DFT results

formula, space group, functional, remark, result, measured
half-Heusler ErNiBi, F-43m, DFT-HSE06, 4f levels left out, theoretical Eg^dir 1.06 eV, -
BaNdAlO₄, I4mm, DFT-r2SCAN, 4f levels left out, theoretical Eg^dir 3.52 eV, -
Ca3Ga3TaSi2O14, P321, r2SCANh, -, theoretical Eg^dir 5.81 eV; crystal density 4.66 g cm⁻³; decomposition energy (negative if stable) 3 meV/atom, "density 4.63 g/cm³ (langasite type, single crystal, 298 K)"
LaCu7O12, Im-3, r2SCAN+U, -, theoretical Eg^dir 0.78 eV, -